Computed values

Within r²SCAN ΔSCF on r²SCAN+rVV10 geometries, a surface In atom (bonded to 2 P, and to F and N of the adsorbate; 0.5 Å below the adsorbate-free surface's top heavy atom) beside reacted NF3 (split into N (on In and P), 2 × F (on P) and F (on In)) on bare InP (110) substrate (adsorbate coverage of 0.68 per nm²) (remark: its lab check passed, but had no case like this; its calibration, in a metal, may not carry over; other products may be lower) is found to have a binding energy Eb of the indium 3d5/2 level with respect to the vacuum level of the surface without adsorbates (calibrated to one measured line) of 449.35 eV.
Within rev-vdW-DF2, dissociation of adsorbed Si2H6 into SiH3SiH2* and H* on the Ru/Si-terminated (110) surface of CsCl-type RuSi at an O precoverage of 13.4 nm⁻² (surface cell area 0.97 nm²) (remark: this method missed its lab check on clean surfaces' barriers; the surface itself rearranges; it may split as it lands; the layer has a lower arrangement that the search missed; the saddle has no imaginary mode on a rigid slab; may include a further rebuilding of the surface; DFT didn't follow the whole path) is found to have a forward barrier Ea,fwd, referenced to the adsorbed reactant of 0.30 eV.
interstitial O near the interface of amorphous HfO2 on amorphous InGa3Zn2O8 (6.3 Å into the amorphous InGa3Zn2O8 from interface 1, bonded to 1 Ga + 1 O at charge +1, bonded to 1 Ga + 1 In + 2 Zn at charge -2) was studied in HSE (remark: one site in one model; the glass itself may hold the carrier; not converged with the cell's size; this method missed its lab check; includes rebonding), where its mass-weighted displacement ΔQ between charge states 0 and -2 equals 22.1 amu^½ Å.
Within r²SCAN-D4//ωB97X-D3(BJ), the gas-phase dissociative electron attachment e⁻ + Ti(SiH3)(NMe2)3 → Ti(SiH3)(NMe2)2⁻ + NMe2 (remark: not checked against measurements) is found to have a 0 K thermochemical limit for the reaction of 2.77 eV.
Within r²SCAN ΔSCF on r²SCAN+rVV10 geometries, a C atom (in C3H8AlO2; bonded to H, O and 2 C) of the adsorbed product of the step O-AlMe(OiPr)* + H2O → O-Al(OH)(OiPr)* + CH4 (earlier: AlMe2(OiPr) monomer binds at O-H and loses Me as CH4) on hydroxylated hexagonal La2O3(0001) (10.0 OH/nm²) (adsorbate coverage of 0.83 per nm²) (remark: its lab check passed, but had no case like this; one of several forms of this termination; the surface is metastable, as it has a lower form; the product may have lower forms; a little less sure, as it converged slowly) is found to have a binding energy Eb of the carbon 1s level with respect to the vacuum level of the surface without adsorbates (calibrated to one measured line) of 290.47 eV.
Within HSE06 on r²SCAN geometries, an O atom (bonded to 3 Ga; 2.77 Å from the defect) at an O vacancy holding one H (charge +1; as H on metal; the missing O was bonded to 2 Ga and 1 Zn; nearest metals Ga at 1.6 Å, Zn at 2.4 Å, Ga at 2.4 Å, Ga at 3.1 Å and Ga at 3.1 Å) in Ga-Zn-O in the amorphous phase (Ga:Zn at. ratio 2:1) (remark: such values missed their lab check; a learned potential made the glass) is found to have a ¹⁷O NMR quadrupolar coupling parameter C_Q of 6.22 MHz.
Within harmonic transition-state theory on rev-vdW-DF2, the reaction Pt(CH3)3(Cp)* → Pt(cyclo[CCHCHCHCH])(CH3)3* + H* on Si-terminated PtSi(011) (axes b < a < c) precovered with 2.5 H per nm² (1.58 nm² cell) (remark: this method missed its lab check on clean surfaces' barriers; may be too fast, as any rise to the separated fragments isn't counted) is found to have a 200 °C forward rate constant, log10(k/s⁻¹) of 7.4, a 300 °C forward rate constant, log10(k/s⁻¹) of 8.2 and a 400 °C forward rate constant, log10(k/s⁻¹) of 8.8.
The reaction Ga(C2H5)3(g) + NH2* → NH(Ga(C2H5)2)* + C2H6(g) (exchange with a surface group; the two bonds swap partners) at a surface Al atom on H/AlN(0001), with the reaction site excluded from the H coverage (H on 3 of every 4 surface atoms, including a neighbouring Al, 1.00 nm² slab cell) was studied in r²SCAN+rVV10 (remark: the saddle covers only a later part of the step; the saddle may be that of another motion; the surface rearranged as it relaxed), where its zero-point correction to the activation barrier from an intermediate equals -0.17 eV and its zero-point energy correction to the transition-state energy relative to the separated reactants equals -0.01 eV.
Interstitial B paired with Cu substituting for Mo in cubic Mo in Im-3m (pair at 1.87 Å in a cell of 108 lattice sites, no bridging host atoms, 5 Mo in the first shell of B) was studied in r²SCAN (remark: not checked against measurements; the interaction reaches far, so further shells and periodic images may matter), where its binding energy (positive for attraction) equals 1.052 eV.
Within RPBE ΔSCF on r²SCAN+rVV10 geometries, a surface Ta atom (bonded to 5 N, and to C of the adsorbate; 0.6 Å below the adsorbate-free surface's top heavy atom; one of 2 alike) beside reacted CF (split into C (on N and Ta) and F (on Ta)) on distorted, bare (100) slab of cubic TaN (adsorbate coverage of 0.65 per nm²) (remark: its lab check passed, but had no case like this; the thin slab distorts; the surface is metastable, as it has a lower form; the slab is probably too thin, so it may be 0.4 eV off; its calibration, in a metal, may not carry over; other products may be lower) is found to have a Ta 4f7/2 core-level binding energy relative to EF (calibrated against one experimental peak) of 23.84 eV.
Within HSE, a complex of a Ga dopant on a Hf site and a H interstitial in ordered Hf0.5Zr0.5O2 in Pc (alloy with ordered site occupancies, energetically preferred defect structure taken separately for each charge) (remark: not checked against measurements) is found to have a formation energy change ΔE_form of the defect in charge state 0 for a -1.5% hydrostatic change in cell volume of 18 meV, a formation energy change ΔE_form of the defect in charge state 0 for a +1.5% hydrostatic change in cell volume of -29 meV, an E_form(ε_biax = -2%) − E_form(ε_biax = 0), (001) plane, q = 0 of -56 meV, an E_form(ε_biax = +2%) − E_form(ε_biax = 0), (001) plane, q = 0 of -47 meV, a change in defect formation energy at -1% strain under uniaxial stress along [100], charge state 0 of 53 meV and a change in defect formation energy at +1% strain under uniaxial stress along [100], charge state 0 of -65 meV.
A Zn atom (bonded to 5 O at 2.01 to 2.27 Å) in In-Zn-O in the amorphous phase (In:Zn at. ratio 5:1) (pristine, quenched model 3) was studied in r²SCAN with semicore states (remark: such values missed their lab check; a learned potential made the glass), where its ⁶⁷Zn C_Q equals 14.3 MHz.
As on B's site next to C on As's site in cubic BAs in F-43m (charge -1, atom: As with 1 C at 2.16 Å and 3 As at 2.45 to 2.47 Å, part of the defect) was studied in HSE06 ΔSCF on r²SCAN geometries (remark: such values missed their lab check; one k-point can split like atoms by about 0.3 eV), where its As 3d core-level shift relative to the perfect crystal equals -0.67 eV.
interstitial H in amorphous In-Ta oxide (In:Ta = 5:1) (mean over sites) was studied in HSE06 (relaxed in HSE06) + transition-state theory with r²SCAN prefactors (remark: a learned potential made the glass; not checked against measurements; in r2SCAN it would probably ionise first at most sites), where its log₁₀ Γ (Γ in s⁻¹), minimum-barrier H hop between metal sites, charge -1, T = 100 °C equals 0.1, its log₁₀ Γ (Γ in s⁻¹), minimum-barrier H hop between metal sites, charge -1, T = 250 °C equals 3.9 and its log₁₀ Γ (Γ in s⁻¹), minimum-barrier H hop between metal sites, charge -1, T = 400 °C equals 6.0.
Within RPBE, diffusion of the W self-interstitial along the (103)[010] symmetric tilt grain boundary in C11b WSi2 (remark: not checked against measurements) is found to have a [010] migration barrier of 2.22 eV.
SiI3OCH3 adsorbed on Si-terminated ZrSi2(021) (axes c < a < b) was studied in detailed balance with unit sticking on r²SCAN+rVV10//rev-vdW-DF2 (remark: the same calculation in rev-vdW-DF2 missed its lab check on binding energies), where its log10 of the rate constant for desorption in s⁻¹ at 200 °C equals 10.0, its log10 of the rate constant for desorption in s⁻¹ at 300 °C equals 11.3 and its log10 of the rate constant for desorption in s⁻¹ at 400 °C equals 12.2.
gaseous tBu-amd (name: the neutral radical of the N,N'-di-tert-butylacetamidinato ligand) was studied in G0W0@ωB97X-D3(BJ)//ωB97X-D3(BJ) (remark: not checked against measurements), where its binding energy of occupied level 19, counted from the highest, with levels of like energy grouped equals 15.7 eV, its binding energy of occupied level 20, counted from the highest, with levels of like energy grouped equals 16.1 eV, its binding energy of occupied level 21, counted from the highest, with levels of like energy grouped equals 16.6 eV, its binding energy of occupied level 22, counted from the highest, with levels of like energy grouped equals 18.5 eV, its binding energy of occupied level 23, counted from the highest, with levels of like energy grouped equals 19.5 eV and its binding energy of occupied level 24, counted from the highest, with levels of like energy grouped equals 19.6 eV.
Within r²SCAN, an O atom (bonded to 2 In and 1 Ga; 3.99 Å from the defect) at an O vacancy with one H 3.7 Å away (charge -1; as H on metal; the missing O was bonded to 1 In, 1 Ga and 2 Zn; the metals nearest to the vacant site are Ga at 1.2 Å, Ga at 1.7 Å, Ga at 2.8 Å, Zn at 3.0 Å and In at 3.3 Å) in amorphous InGaZnO4 generated with a cooling rate of 3 K/ps (remark: such values missed their lab check; a learned potential made the glass; it may ionize in a larger cell; metals trap two of the electrons, and in HSE06 such forms are almost never as stable as charge +1) is found to have a ¹⁷O NMR quadrupolar coupling parameter C_Q of 4.74 MHz and an electric-field-gradient (EFG) asymmetry η of 0.05.
A C atom (in C9H17N2Zr; bonded to H, 2 C and Zr; one of 5 alike) of the adsorbed product of the step ZrCp(NMe2)3 → Zr(C5H5)(NMe2)2* + NMe2* on bare TiN (100) substrate (adsorbate coverage of 0.86 per nm²) was studied in r²SCAN ΔSCF on r²SCAN+rVV10 geometries (remark: its lab check passed, but had no case like this; the program warned about the relaxation's electronic state; the product may have lower forms), where its C 1s core-level binding energy relative to EF (calibrated against one experimental peak) equals 285.23 eV.
A N dopant on an O site in wurtzite ZnO (neutral defect, S = 1/2, concentration 1 × 10²⁰ cm⁻³, directionally averaged) was studied in PBEsol (partly with r²SCAN force constants) + T-matrix and Boltzmann transport (remark: the same calculation in r2SCAN missed its lab check; leaves out scattering by the defect's spin or reorientation; the change in the bonds probably reaches beyond the atoms calculated; sensitive to a small gap between the defect's levels), where its κL at 200 K equals 67.0 W/m-K, its κL at 400 K equals 29.5 W/m-K and its κL at 600 K equals 17.9 W/m-K.
Within LAK on r²SCAN geometries, R3m-phase InGaZnO4 doped on the Ga site at V/(V + Ga) = 11.1 at.% (1.4×10²¹ V atoms/cm³) (host crystal with unmixed Ga and Zn layers at its undoped r2SCAN lattice constants, regularly spaced neutral dopants on sites with mirror symmetry only, without spin-orbit effects) (remark: not checked against measurements; another form is close in energy, and other methods may prefer it) is found to have a calculated mean in-gap impurity-band position ⟨EIB⟩ − E_VBM (majority spin) of 1.84 eV, a calculated low-energy edge of the spin-majority impurity band (IB) in the forbidden gap, measured from the VB top of 1.82 eV, a calculated in-gap IB maximum, E_max − Ev (majority spin) of 1.85 eV, a filling fraction of the dopant-induced majority-spin band in the gap of 100 %, an in-gap IB weight on V (majority spin, ↑) of 81 % and an in-gap IB weight on the NN atoms of V (majority spin, ↑) of 12 %.
A Cl atom (bonded to Hf; 4.6 Å above the adsorbate-free surface's top heavy atom) of intact adsorbed HfCl4 on α-quartz SiO2(10-10) (vicinal silanol density 7.6 nm⁻²) (adsorbate coverage of 0.76 per nm²) was studied in r²SCAN on r²SCAN+rVV10 geometries, where its Q_Bader of Cl (ground state) equals -0.58 e, its final-state partial charge on Cl from Bader analysis, including the charge of the core hole equals 0.12 e and its Bader electron gain ΔN of the adsorbate in response to core ionization (overestimates the transferred charge) equals 0.09.
Within RPBE//rev-vdW-DF2, the reaction NbH3Cp2* → NbH2Cp2* + H* on Si-terminated NbSi2(10-12) precovered with 4.9 I per nm² (surface cell area 2.05 nm²) (remark: the surface itself rearranges; it binds differently on the clean surface) is found to have a ΔETS relative to the clean surface (gas-phase reference for both) of 0.73 eV.
Within B3LYP-D4/C-PCM, the first transition state in the aqueous cleavage of the Al-As bond of Al(OH)2(H2O)-AsH2 (a cluster model of AlAs) by OH⁻ (3 further explicit waters, etchant at 1 mol/L, hydrolysis; at this point: Al-As breaks) is found to have an Al–As_LG distance (LG: leaving group) of 3.660 Å and an abs(ν_imag) of 52 cm^-1.
Within LC-ωPBE-D3(BJ)/SMD//B3LYP-D4, cleavage of the scandium-nitrogen (Sc-N) bond of the ScN model cluster Sc(OH)2(H2O)-NHSc(OH)2(H2O) by H2O2 in water, the O-O bond of H2O2 remaining whole (3 extra explicit H2O, [etchant] = 1 M, incoming ligand coordinates to the metal first) (remark: this method missed its lab check; includes the metal's uptake of water; the metal may hold too few waters; forms with a further bridge, which can be much lower, were left out) is found to have a Gibbs free energy of the reactant complex relative to the separated reactants at 25 °C of -61.9 kJ/mol, a Gibbs energy of activation for TS1 measured from the separated reactants (Sc-O formation and H transfer, 25 °C) of -30.4 kJ/mol, a Gibbs free energy of the intermediate (bond intact, new non-water ligand on the metal) relative to the separated reactants at 25 °C of -79.6 kJ/mol, a relative Gibbs energy of TS2 (Sc-N cleavage and H transfer, 25 °C, separated reactants = 0) of -24.1 kJ/mol and a product-complex free energy at 25 °C, referenced to the free reactants of -134.2 kJ/mol.
Within RPBE ΔSCF on r²SCAN+rVV10 geometries, a surface Ti atom (bonded to 8 Si, and to N and Zr of the adsorbate; 0.2 Å above the adsorbate-free surface's top heavy atom) beside reacted ZrCp(NMe2)3 (split into C9H17N2Zr (on Si and Ti) and C2H6N (on Ti)) on bare C54-TiSi2(001) (coverage 0.64 per nm²) (remark: its lab check passed, but had no case like this; the thin slab distorts; the surface is metastable, as it has a lower form; its calibration, in a metal, may not carry over; other products may be lower) is found to have a Ti 2p3/2 core-level binding energy relative to EF (calibrated against one experimental peak) of 454.25 eV.
The reaction Si-O + H2S → Si-SH + H-O of one molecule with one Si-O bond in organosilicate glass (SiCOH) with CH3/Si = 1 (Si22C22O33H66 model) (d(Si–O) = 1.61 Å at a single typical bond before the molecule adsorbs, attacked Si: 3 O, 1 C, leaving O: 2 Si, 149° to the bond) was studied in r²SCAN+rVV10 (remark: the glass is a bond-switching model), where its Bader charge on the attacked Si atom equals 3.15 e and its Bader charge of the leaving oxygen equals -1.65 e.
A surface As atom (bonded to 3 Ga, and to Zr of the adsorbate; 0.1 Å below the adsorbate-free surface's top heavy atom) beside intact adsorbed ZrCp(NMe2)3 on bare GaAs(110) (coverage 0.74 per nm²) was studied in HSE06 ΔSCF on r²SCAN+rVV10 geometries (remark: its lab check passed, but had no case like this), where its As 3d5/2 chemical shift referenced to the substrate's own As 3d5/2 line equals -0.36 eV.
An ordered monolayer of the sulfonic acid C8H18O3S (R-SO3H → RSO3* + H*, R = octyl, H* on a surface anion) on bare tetragonal SrTiO3(001), TiO2-ended (2-molecule cell, 2.2 molecules/nm²) was studied in rev-vdW-DF2 (remark: this kind of calculation missed its lab check; such changes were mostly too negative), where its surface-dipole contribution to the work function change on coating (vacuum-level step, no band bending) equals -0.08 eV.
a carbon dangling bond (three silicon neighbors) with added chlorine near the interface between Al2O3 and the (0001) face of 4H-SiC (1.0 Å deep in 4H-SiC, interface 2, C-face (000-1) 4H-SiC/Al2O3) was studied in HISS (remark: one site in one model; the site was built around H, so may be tight; a lower structure may be missing; includes a wider rearrangement of the stack; involves a charge that breaks a bond of the interface's own; not checked against measurements), where its ΔEr for passivation at EF = (Ec + Ev)/2 of 4H-SiC (atoms exchanged with Cl2 molecules, negative = exothermic) equals -2.20 eV and its passivation ΔE (exothermic negative) for reaction with HCl giving off 1/2 H2, Fermi level at gap center of 4H-SiC equals -1.18 eV.
The reaction Al* + 3 F* + 2 HI(g) → Al vacancy + AlFI2(g) + 2 HF(g) at a top Al atom (originally bonded to 5 F) on α-AlF3(11-20) slab (1.39 nm² surface cell) was studied in RPBE//r²SCAN+rVV10 (remark: r2SCAN+rVV10 missed its lab check on which materials etch), where its overall reaction energy, normalised to the number of atoms removed equals 2.79 eV.
Within HSE, an O vacancy near the interface of nitrided SiO2 on 4H-SiC(11-20) (0.6 Å into the amorphous SiO2 from interface 1, at a site bonded to 2 Si) (remark: one site in one model) is found to have a net magnetic moment (spin only) in charge state +1 of 1 μB, a d(Si–Si), shortest across the vacancy in the +1 charge state of 3.09 Å and a maximum on-site spin moment from Hirshfeld partitioning, on Si, charge state +1 of 0.30 μB.